Simulation summary

Task: estimate the r2SCAN result for La4IrPt2 (space group C2/m).
Answer: stiffness coefficient c15 2.6 GPa and stiffness coefficient c25 -0.2 GPa

Q: What does r2SCAN+rVV10 give for LaScAs (space group P4/nmm)?
A: The stiffness coefficient c66 is 46.9 GPa.

Task: estimate the r2SCAN result for VFeSb (space group P-3m1).
Answer: stiffness coefficient c11 235 GPa, stiffness coefficient c12 91.9 GPa, stiffness coefficient c13 63.6 GPa, stiffness coefficient c33 97.7 GPa, stiffness coefficient c44 43.8 GPa and stiffness coefficient c14 -27.8 GPa

Q: What does r2SCAN give for Ta2FeCoRh2Zn2 (space group P-4m2)?
A: The stiffness coefficient c66 is 30.6 GPa.

Q: What does r2SCAN give for Fe4Co (space group C2/m)?
A: The stiffness coefficient c44 is 73.6 GPa and the stiffness coefficient c35 is -9.1 GPa.

Task: estimate the r2SCAN+rVV10 result for La4IrTe3 (space group Cmmm).
Answer: stiffness coefficient c55 53.7 GPa

Task: estimate the r2SCAN+rVV10 result for Y6RhTe5 (space group C2/m).
Answer: stiffness coefficient c15 -9.3 GPa and stiffness coefficient c35 1.7 GPa

Q: What does r2SCAN give for CaY3Mg4 (space group P4/mmm)?
A: The stiffness coefficient c12 is -1.6 GPa and the stiffness coefficient c66 is 13.9 GPa.

Task: estimate the r2SCAN result for Sc2Ni6B (space group Fm-3m).
Answer: stiffness coefficient c44 21.0 GPa

Task: estimate the r2SCAN+U result for Sr4CoIr3O12 (space group P-1).
Answer: stiffness coefficient c26 -1.7 GPa

Task: estimate the r2SCAN+rVV10 result for NbTe2 (space group P63/mmc).
Answer: stiffness coefficient c33 33.0 GPa

Task: estimate the r2SCAN result for V2Ga2Al7 (space group C2/m).
Answer: stiffness coefficient c35 8.1 GPa

Task: estimate the r2SCAN result for Sr2PtGa3Al4 (space group P-4m2).
Answer: stiffness coefficient c44 14.4 GPa

Task: estimate the r2SCAN result for Ba2Sn2Ge (space group C2/m).
Answer: stiffness coefficient c22 58.4 GPa

Q: What does r2SCAN give for La6Mg2CoIr (space group I4/m)?
A: The stiffness coefficient c66 is 15.5 GPa.

Task: estimate the r2SCAN result for Mg3AgIn12 (space group P4/mmm).
Answer: stiffness coefficient c44 3.3 GPa and stiffness coefficient c66 5.4 GPa

Q: What does r2SCAN give for MnCo3Ge2 (space group P-3m1)?
A: The stiffness coefficient c33 is 189 GPa.

Q: What does r2SCAN give for Y2NiCu2 (space group C2/m)?
A: The stiffness coefficient c46 is -0.1 GPa.

Task: estimate the r2SCAN result for Ca2Pd3GaGe4 (space group P-4m2).
Answer: stiffness coefficient c44 10.4 GPa

Task: estimate the r2SCAN+rVV10 result for NbI3 (space group C2/c).
Answer: stiffness coefficient c46 0.2 GPa

Q: What does r2SCAN+rVV10 give for BaAgN (space group C2/m)?
A: The stiffness coefficient c44 is 19.2 GPa, the stiffness coefficient c55 is 20.6 GPa, the stiffness coefficient c66 is 15.6 GPa, the stiffness coefficient c15 is 7.5 GPa, the stiffness coefficient c25 is 3.5 GPa and the stiffness coefficient c35 is 1.2 GPa.

Q: What does r2SCAN give for BaPd2BiAs (space group P21/m)?
A: The stiffness coefficient c44 is 22.6 GPa and the stiffness coefficient c25 is -4.2 GPa.

Task: estimate the r2SCAN result for V5Mo4Al (space group P4/mmm).
Answer: stiffness coefficient c44 65.4 GPa

Task: estimate the r2SCAN result for Hf2VFe5B2 (space group P4/mbm).
Answer: stiffness coefficient c33 469 GPa and stiffness coefficient c66 179 GPa